{"compound": "Si(111), with one OH on each top Si atom", "system": "band of the O-H stretch of hydrogen-bonded OH bonded to Si (one mode per cell) at the reacting site after the step O-H* + HfCl4 → O-HfCl3* + HCl, 1.2 nm² cell", "method": "r2SCAN+rVV10", "remark": "an idealized termination; the product may have lower forms", "harm. freq. [cm-1]": 3552, "harmonic wavenumber after deuteration (H → D) [cm-1]": 2589}
{"compound": "α-cristobalite SiO₂(101) surface with 4.9 single silanol groups per nm²", "system": "band of the Si-O stretch of OH bonded to Si (mixed with the bend of OH bonded to Si; motion of the slab's own bonds; the lower in wavenumber of 2 such; one mode per cell) at the reacting site after the step O-H* + Hf(MeCp)2Me(OMe) → O-Hf(MeCp)Me(OMe)* + MeCpH, lateral cell size 1.6 nm²", "method": "r2SCAN+rVV10", "remark": "such values missed their lab check in r2SCAN+rVV10; the product may have lower forms", "harm. freq. [cm-1]": 902}
{"compound": "β-Si₃N₄(0001) (OH: 6.0 nm⁻², NH: 6.0 nm⁻²)", "system": "band of the rock of CH3 bonded to N (the 2nd highest in wavenumber of 3 such; 3 modes per cell) at the reacting site after the step O-H* + Hf(NMe2)4 → O-Hf(NMe2)3* + HNMe2, lateral cell size 1.5 nm²", "method": "rev-vdW-DF2", "remark": "such values missed their lab check in r2SCAN+rVV10; the product may have lower forms", "mean harmonic wavenumber weighted by IR intensity [cm-1]": 1117}
{"compound": "clean (110) surface of molybdenum", "system": "band of the symmetric Mo-Si stretch of SiH bonded to four Mo (one mode per cell) at the reacting site after the step SiH2Cl* → SiH2* + Cl* (earlier: SiH2Cl2 dissociates at its bond to Cl), lateral cell size 1.1 nm²", "method": "PBEsol", "remark": "such values missed their lab check in r2SCAN+rVV10; the product may have lower forms", "harm. freq. [cm-1]": 376}
{"compound": "wurtzite GaN", "system": "complex formed by a Si-for-Ga substitution and a N self-interstitial, charge +1, Cs symmetry, local vibrational mode: the 2nd highest of 11, shared by the defect's N and Si", "method": "PBEsol at r2SCAN's lattice", "harm. freq. [cm-1]": 850}
{"compound": "bare Ru(0001)", "system": "band of the in-plane vibration of H bonded to three Ru (2 modes per cell) at the reacting site after the step Me* → CH2* + H* (earlier: Me is adsorbed alone), 1.0 nm² cell", "method": "r2SCAN+rVV10", "remark": "such values missed their lab check in r2SCAN+rVV10; the product may have lower forms", "mean harmonic wavenumber weighted by IR intensity [cm-1]": 749, "harmonic wavenumber after deuteration (H → D) [cm-1]": 532}
{"compound": "hydroxylated α-Al₂O₃(0001) (15.3 bridging OH/nm²)", "system": "band of the O-H stretch of weakly hydrogen-bonded OH bonded to two Al (2 modes per cell) at the reacting site before the step O-H* + (O)2MoF4* → (O)3MoF3* + HF (earlier: MoF6 binds at O-H and loses F as HF, then the grafted group loses F as HF to another O-H), lateral cell size 1.4 nm²", "method": "rev-vdW-DF2", "remark": "such values missed their lab check in r2SCAN+rVV10", "mean harmonic wavenumber weighted by IR intensity [cm-1]": 3665}
{"compound": "HfO2", "space_group": "Pca21", "system": "Si on Hf's site next to Zr on Hf's site, charge -1, C1 symmetry, local vibrational mode: the only one, mainly a stretch of O-Si", "method": "RPBE at r2SCAN's lattice", "remark": "its lab check passed, but had no case like this; may lie within the host's longitudinal optical band", "harm. freq. [cm-1]": 781}